Simulation summary

Q: What does r2SCAN with the coupling to phonons give for ScTi3Mo2C6 [R-3m]?
A: The electronic heat capacity coefficient γel (r2SCAN functional) is 25.22 mJ/(mol K²).